DFT results

formula & case & method & remark & segregation energy from the same sort of site in bulk NiSi (negative if bound) at the most stable site [eV] \\
\hline
substitutional Cl (Si site) at the (101) twin boundary of NiSi in the MnP structure & GB solute coverage = 0.99 atoms nm⁻² & r²SCAN & not checked against measurements; a lower structure may exist & -0.63 \\